First-principles data

According to r²SCAN+D3(BJ), SSe6TeTi2Zr2 (Pm) (2/2 superlattice) has an average nearest-neighbor distance around Zr (CN = 6) of 2.679 Å and an average nearest-neighbor distance around Ti (CN = 6) of 2.589 Å.